Ta3Ni4 (I4/mmm) (+2% uniaxial strain along [100], other dimensions held) was studied in PBEsol, where its mean density of states in a window of roughly ±0.2 eV centred on E$_{F}$ equals 0.520 states/eV per atom, its total energy per atom referenced to zero strain equals 4.861 meV atom⁻¹ and its uniaxial normal stress (compression negative) equals 5.775 GPa.
Within r2SCAN, NbSrPO$_{2}$ (P4/mmm) is found to have a ρ of 4.866 g/cm3, an average nearest-neighbor distance ⟨d$_{NN}$⟩ of 2.299 Å, a lattice constant a of 4.075 Å, a cell parameter along the c axis of 5.005 Å and an avg. NN distance at the P site (2 neighbors) of 2.502 Å.
Within r2SCAN, InGaP2 (P3m1) (-3% biaxial strain in the (0001) plane) is found to have an ε$_{⊥}$ (normal to the (0001) plane) of 1.368 %.
AsCl$_{5}$ (P6$_{3}$/mmc) was studied in HSE06+D3, where its atomic volume equals 30 Å³/atom.
CClN (Imm2) was studied in LDA, where its calculated band gap E$_{g}$ equals 4.6 eV.
Within PBEsol, SnGe$_{4}$Se$_{3}$Te$_{2}$ (I4mm) (under biaxial strain of +1% in the (110) plane) is found to have a total energy per atom referenced to zero strain of 1.845 meV atom⁻¹ and an average in-plane stress (σ$_{xx}$ + σ$_{yy}$)/2 (tensile > 0) of 1.248 GPa.
Within vdW-DF-cx, the Ca-Pd-Pt-Al compound Ca$_{2}$PdPt$_{5}$Al$_{4}$ (Cmmm) is found to have an atomic volume of 18 Å³/atom.
Within OFR2, the bismuth ruthenium iron oxide Bi$_{2}$RuFeO$_{6}$ (P4/mmm) (under 20 GPa) is found to have a mean density of states in a window of roughly ±0.2 eV centred on E$_{F}$ of 0.425 states/eV per atom, a spin polarisation of the electronic states near the Fermi level of -53.63 % and a largest atomic spin magnetic moment of 3.285 μB.
Sn$_{5}$Se$_{3}$Te$_{2}$ (C2/m) (under 1.5 GPa) was studied in vdW-DF-C09, where its atomic volume equals 28 Å³/atom.
Within r2SCAN, the Zr-Zn-Bi compound Zr$_{6}$ZnBi$_{2}$ (P$\bar{6}$2m) is found to have a formation energy from the elements of -0.4 eV/atom.
the tungsten arsenide WAs$_{2}$ (C2/m) (under biaxial strain of +2.4% in the (100) plane) was studied in HSE06, where its calculated band gap E$_{g}$ equals 0.0 eV.
Within r2SCAN, Cu4P2O9 (Pnma) is found to have a net magnetic moment μ of 0.3 μB per atom.
Within MACE-MPA-0 (machine-learned potential), SnSi$_{4}$O$_{9}$ (C2) is found to have a Voigt–Reuss–Hill shear modulus of 55.04 GPa, a Young's modulus E in the Hill approximation of 141.6 GPa, a Poisson's ratio (Voigt–Reuss–Hill average) of 0.286, an isotropic aggregate V$_{P}$ of 6.886 km/s, a transverse elastic wave velocity in the polycrystal of 3.769 km/s and a Θ$_{D}$ (elastic) of 554.6 K.
Nb3MoRu2 (P4/mmm) (+2% biaxial strain in the (001) plane) was studied in MACE-MPA-0 (machine-learned potential), where its atomic volume equals 17 Å³/atom.
CuZrN2 (P3m1) was studied in PBEsol, where its Θ$_{D}$ (elastic) equals 486.6 K.
Within EAM (force field), the Ta-Pt compound Ta$_{3}$Pt$_{2}$ (I4/mmm) (remark: doubtful: it relaxed to a cell whose proportions differ from the given one's by over 8%) is found to have a Voigt–Reuss–Hill shear modulus of 50.59 GPa, a Young's modulus E in the Hill approximation of 139.5 GPa, a C$_{11}$ of 226.2 GPa, a C$_{12}$ of 173.4 GPa, a C$_{13}$ of 175.4 GPa and a C$_{33}$ of 226.2 GPa.
Si$_{3}$GeSn$_{2}$ (P3m1) (under biaxial strain of -1% in the (0001) plane) was studied in PBEsol, where its calculated band gap E$_{g}$ equals 0.0 eV.
the hafnium lead carbide Hf$_{2}$Pb$_{2}$C (R$\bar{3}$m) was studied in r2SCAN, where its formation energy from the elements equals -0.5 eV/atom.
Within HSE12s, MnIrCoSn (F-43m) is found to have a C$_{44}$ of 99.42 GPa, a largest atomic spin magnetic moment of 4.317 μB, a Poisson's ratio (Voigt–Reuss–Hill average) of 0.299, an isotropic aggregate V$_{P}$ of 4.525 km/s, a transverse elastic wave velocity in the polycrystal of 2.425 km/s and a Θ$_{D}$ (elastic) of 324.1 K.
Within r2SCAN, the Rh-Pt compound RhPt$_{7}$ (Fm$\bar{3}$m) is found to have a mean density of states in a window of roughly ±0.2 eV centred on E$_{F}$ of 1.903 states/eV per atom.
the Y-Pt-Ga compound Y$_{4}$Pt$_{3}$Ga (Pmm2) (under biaxial strain of +1% in the (001) plane) was studied in HISS+SOC, where its mean density of states in a window of roughly ±0.2 eV centred on E$_{F}$ equals 0.522 states/eV per atom, its total energy per atom referenced to zero strain equals 1.901 meV atom⁻¹ and its average in-plane stress (σ$_{xx}$ + σ$_{yy}$)/2 (tensile > 0) equals 1.168 GPa.
the Ta-Co-Al compound TaCo$_{2}$Al$_{5}$ (I4/mmm) (under 3 GPa) was studied in HISS+SOC, where its atomic volume equals 13 Å³/atom.
Zn$_{2}$Hg$_{2}$S$_{3}$Se (R3m) was studied in PET-MAD-S 1.6+D3(BJ) (machine-learned potential), where its bulk modulus B$_{0}$ equals 63 GPa.
Within r2SCAN+D3(BJ)-ATM, Ce2O2Cl5 (Cmmm) (-2.25% biaxial strain in the (010) plane) is found to have a mean density of states in a window of roughly ±0.2 eV centred on E$_{F}$ of 0.613 states/eV per atom, a total energy per atom referenced to zero strain of 12.47 meV atom⁻¹ and an average in-plane stress (σ$_{xx}$ + σ$_{yy}$)/2 (tensile > 0) of -3.668 GPa.
RaCaScNbO6 (F-43m) was studied in HSE06, where its formation energy from the elements equals -3.2 eV/atom.
C6H8N2O2Se (P21/c) was studied in r2SCAN+D3(BJ) (remark: doubtful: it includes the strain energy of another functional's geometry), where its formation energy from the elements equals -0.2 eV/atom.
the Ca-Au-Bi compound CaAuBi (P6$_{3}$/mmc) was studied in PBEsol, where its bulk modulus B$_{0}$ equals 51 GPa.
the Ta-Pd-Ni compound TaPd$_{2}$Ni (I4/mmm) was studied in r2SCAN (remark: without LO-TO splitting), where its highest-frequency Γ mode without LO–TO splitting equals 240 cm^-1.
the strontium magnesium oxide Sr$_{3}$MgO$_{4}$ (Pm$\bar{3}$m) was studied in PBEsol, where its calculated band gap E$_{g}$ equals 2.1 eV.
Within AM05, the zinc titanium fluoride ZnTiF$_{6}$ (Fm$\bar{3}$m) (remark: without LO-TO splitting) is found to have a highest-frequency Γ mode without LO–TO splitting of 670 cm^-1.
the Hf-Pt-Pd compound Hf$_{4}$PtPd (P4/mmm) (under biaxial strain of +0.75% in the (001) plane) was studied in r2SCAN, where its ε$_{⊥}$ (normal to the (001) plane) equals -1.016 %.
Within TASK, Au$_{2}$SO$_{3}$ (P2$_{1}$/c) is found to have a calculated band gap E$_{g}$ of 2.0 eV.